Computed values

Ir substituted at the Zr position in non-crystalline ZrB<sub>2</sub>, sample mean, one value per site; PBEsol on r2SCAN geometries (remark: not checked against measurements; a learned potential made the glass; some hops don't start from their lowest state; sites were chosen for an easy hop of the host's atom); barrier to hop into a neighbouring Zr vacancy 1.53 eV